Simulation summary

wurtzite gallium mononitride, (As_N–Ca_Ga) defect complex, lowest-energy configuration for each charge state
functional: DD-r2SCAN
remark: not checked against measurements
relaxation volume (charge state +1, electron reservoir at the VBM): 25.6 Å^3
relaxation volume for q = +1, EF at the CBM: 31.7 Å^3
gradient of formation energy against tensile biaxial strain, (001) plane, charge +1, p-type limit (EF at VBM): -479 meV/%
rate of change of the formation energy with uniaxial-stress tensile strain along [100], q = +1, Fermi energy at the valence band edge, lowest value over orientations: -255 meV/%
maximum strain derivative of the defect formation energy over orientations, uniaxial tension along [100], charge state +1, Fermi level at the VBM: -31 meV/%

baddeleyite-type hafnium(IV) oxide, (N_O–N_O) defect complex, lowest-energy configuration for each charge state
functional: HSE06
remark: the spin is unsure; not checked against measurements
relaxation volume (charge state +2, electron reservoir at the VBM): 4.2 Å^3
relaxation volume for q = +2, EF at the CBM: 4.3 Å^3